DFT results

V6CN2 in P312, lattice parameters set to Ta6CN2 values by GGA-PBE -> DOS within ~0.2 eV of EF 0.776 states/eV per atom
HfCSi in Fdd2, pressurized to 1.5 GPa by GGA-PBE -> DOS within ~0.2 eV of EF 0.237 states/eV per atom
hafnium zirconium tantalum selenide (Hf2ZrTaSe8), sheet, in-plane uniaxial ε = +1%, ⊥ shortest lattice translation by GGA-PBEsol -> DOS within ~0.2 eV of EF 0.315 states/eV per atom, strain-induced change in total energy 0.860 meV per atom, 2D uniaxial stress σ (positive in tension) 0.696 N/m
GaTaCGe in P3m1, +1% biaxial strain parallel to (0001) by GGA-PBE -> DOS within ~0.2 eV of EF 0.438 states/eV per atom, strain-induced change in total energy 1.970 meV per atom, average in-plane stress (σxx + σyy)/2 (tensile > 0) 1.913 GPa
niobium zirconium oxide (NbZrO4) in P-4m2 by GGA-PBEsol -> DOS within ~0.2 eV of EF 0.635 states/eV per atom
yttrium tantalum sulfide (YTaS2) in R-3m by LDA -> DOS within ~0.2 eV of EF 0.877 states/eV per atom, average Fermi velocity 3.809 10⁵ m/s
rock-salt mercuric sulfide in Fm-3m, pressurized to 8 GPa by GGA-PBEsol -> DOS within ~0.2 eV of EF 0.441 states/eV per atom, average Fermi velocity 6.038 10⁵ m/s
As in Pm-3m by revPBE (remark: doubtful) -> DOS within ~0.2 eV of EF 0.442 states/eV per atom
lead silicide (Pb3Si5) in C222 by LDA -> DOS within ~0.2 eV of EF 0.415 states/eV per atom
intermetallic MgY2NiAg in Cmmm, +4.5% biaxial strain parallel to (100) by optB88-vdW -> DOS within ~0.2 eV of EF 0.828 states/eV per atom
Mo2N in I41/amd, -0.75% uniaxial strain along [100] by GGA-PBEsol -> DOS within ~0.2 eV of EF 0.668 states/eV per atom, strain-induced change in total energy 1.304 meV per atom, uniaxial stress (tension positive) -4.403 GPa
AgAuCuSn in P3m1, -3% biaxial strain in the (0001) plane by GGA-PBEsol -> DOS within ~0.2 eV of EF 0.406 states/eV per atom, average Fermi velocity 9.137 10⁵ m/s, average in-plane stress (σxx + σyy)/2 (tensile > 0) -2.796 GPa
intermetallic TiNi6Al in P4/mmm by GGA-PBEsol -> DOS within ~0.2 eV of EF 0.666 states/eV per atom
intermetallic NbNi4Sn in F-43m, lattice parameters set to ZrNi4Sn values by GGA-PBEsol -> DOS within ~0.2 eV of EF 0.851 states/eV per atom, spin polarization ratio near the Fermi energy -20.89 %, largest atomic spin magnetic moment 0.204 μ_B
iridium germanide (IrGe) in Pnma, -1% biaxial strain parallel to (001) by optB88-vdW -> DOS within ~0.2 eV of EF 0.570 states/eV per atom, strain-induced change in total energy 2.922 meV per atom, average in-plane stress (σxx + σyy)/2 (tensile > 0) -2.573 GPa
intermetallic AuCu4In3 in P-6m2 by r²SCAN -> DOS within ~0.2 eV of EF 0.305 states/eV per atom
tungsten ruthenium nitride (W3RuN4) in P3m1 by rSCAN -> DOS within ~0.2 eV of EF 0.602 states/eV per atom
Pt4GeSi in C2/m by GGA-PBEsol -> DOS within ~0.2 eV of EF 0.250 states/eV per atom
LaZn3PAs2 in P-6m2 by LDA (remark: doubtful) -> DOS within ~0.2 eV of EF 0.026 states/eV per atom
intermetallic MnFeNi6 in P4/mmm, (100)-plane biaxial strain: +1.5%, cell clamped out of plane by GGA-PBE -> DOS within ~0.2 eV of EF 0.707 states/eV per atom, spin polarization ratio near the Fermi energy -44.47 %, largest atomic spin magnetic moment 3.357 μ_B, strain-induced change in total energy 5.512 meV per atom
hafnium tungsten oxide (HfWO4) in Cmmm, -1% biaxial strain parallel to (001) by r²SCAN -> DOS within ~0.2 eV of EF 0.739 states/eV per atom, strain-induced change in total energy 2.277 meV per atom, average in-plane stress (σxx + σyy)/2 (tensile > 0) -3.030 GPa
MoGeSi in I4mm, -0.75% biaxial strain parallel to (001) by GGA-PBEsol -> DOS within ~0.2 eV of EF 0.133 states/eV per atom, strain-induced change in total energy 2.356 meV per atom, average in-plane stress (σxx + σyy)/2 (tensile > 0) -3.497 GPa
corundum vanadium trioxide, shear strain of +3% between the [11-20] and [1-100] directions by GGA-PBE (remark: doubtful) -> DOS within ~0.2 eV of EF 0.271 states/eV per atom, spin polarization ratio near the Fermi energy 35.48 %
HfTiGe2 in Cmmm, +3% uniaxial strain along [010], other dimensions held by GGA-PBEsol -> DOS within ~0.2 eV of EF 0.528 states/eV per atom
LaCN in C2/m by GGA-PBEsol (remark: doubtful: the cell isn't fully relaxed) -> DOS within ~0.2 eV of EF 0.450 states/eV per atom
hafnium tungsten nitride (HfW2N3) in P-3m1, lattice parameters set to HfNb2N3 values by LDA -> DOS within ~0.2 eV of EF 0.460 states/eV per atom
bcc metallic lithium by LDA (VWN) -> DOS within ~0.2 eV of EF 0.492 states/eV per atom, average Fermi velocity 8.193 10⁵ m/s
molybdenum tungsten oxide (MoWO5) in I4mm by revPBE -> DOS within ~0.2 eV of EF 0.389 states/eV per atom
vanadium digermanide in I4/mmm, pressurized to 3 GPa by WC+SOC -> DOS within ~0.2 eV of EF 0.421 states/eV per atom, average Fermi velocity 4.867 10⁵ m/s
RuRhAl2 in P4/mmm by GGA-PBEsol -> DOS within ~0.2 eV of EF 0.409 states/eV per atom, average Fermi velocity 5.679 10⁵ m/s
Sc2CoSiP4 in P-6m2 by GGA-PBEsol -> DOS within ~0.2 eV of EF 0.832 states/eV per atom
intermetallic Li4Rh2CdPb in R3m by GGA-PBE -> DOS within ~0.2 eV of EF 0.361 states/eV per atom